Simulation summary

BiCdO2Cl in P21/m by HSE -> calculated E_gap 4.12 eV
Ag3Hg2GaO2 in P-3m1 by GGA-PBEsol -> logarithmic average phonon frequency ω_log 9.8 meV, electron–phonon coupling constant times mean square phonon energy 100 meV²
Li4Zn3O5 in C2 by HSE -> mean atomic volume 10.1 Å³ per atom
LiAu2Ga in P4/mmm by r²SCAN -> net magnetization 0.00 μB/atom
K3NaNi2Se4 in Pmm2 by r2SCAN+rVV10 -> formation energy per atom -0.93 eV per atom
Li7Si2 in R-3m by GGA-PBEsol -> net magnetization 0.00 μB/atom
Na3Ti2Si2O8(PO4) in Cc by r2SCAN, of the electrons alone, at long wavelengths -> refractive index 1.823, refractive index anisotropy (Δn) 0.031
anti-CdI2-type Ta2C by r2SCAN, Reuss's bound at 300 K -> r2SCAN Reuss-averaged bulk modulus at 300 K 267 GPa
Nb6RhIn in Pm-3 by r²SCAN -> α²F-weighted log-average phonon energy from r2SCAN 13.8 meV, intrinsic London penetration depth calculated with r²SCAN 94 nm, intrinsic coherence length ξ_0 from r²SCAN 8 nm, r2SCAN superconducting gap anisotropy on the Fermi surface 29 %, r2SCAN product λ⟨ω²⟩ of EPC constant and mean square phonon frequency 360 meV²
BaMgGa in Pnma by r²SCAN -> mean atomic volume 29.8 Å³ per atom
WSeBr4 in I4 by r2SCAN+D4 -> calculated Kane parameter E_p for the transition across the lowest direct bandgap 0.04 eV, calculated blueshift of the optical absorption onset from the electronic band gap 0.08 eV
KCd2 in Fd-3m by GGA-PBEsol -> net magnetization 0.00 μB/atom
SrHfSeS2 in Pnma by r2SCAN+rVV10 -> net magnetization 0.00 μB/atom
ScTi2N2 in Immm by r²SCAN -> electrical resistivity at 300 K 26.7 micro-ohm cm
PtZnAl in F-43m by r²SCAN -> net magnetization 0.00 μB/atom
Hg24Pb17Se11 in Amm2 by r²SCAN -> net magnetization 0.00 μB/atom
tetradymite-type Sb2Te2Se in R-3m by r2SCAN+D4 -> formation energy per atom -0.19 eV per atom
HfGeAs in P4/nmm by r²SCAN -> calculated E_gap 0.00 eV
Zr3V3Ga8 in Immm by r²SCAN -> mean atomic volume 16.5 Å³ per atom
Ca2C in Pnma by r²SCAN -> density 2.68 g/cc, signed distance to the hull of all other phases (positive above) 425 meV/atom, crystal binding energy relative to isolated atoms 3.66 eV per atom
Ba2TiSnO6 in Fm-3m by r2SCAN, of the electrons alone, at long wavelengths -> refractive index 2.207, refractive index anisotropy (Δn) 0.000
RbLa2PaO6 in P-3m1, temperature: 300 by Boltzmann equation in r2SCAN -> r2SCAN BTE lattice thermal conductivity at 300 K, averaged over x, y and z 4.42 W/(m·K)
Bi2O2(TeO3) in Cm by r²SCAN -> ε_inf 5.18
ScGa2Al3 in P4/mmm by r²SCAN -> mean atomic volume 16.7 Å³ per atom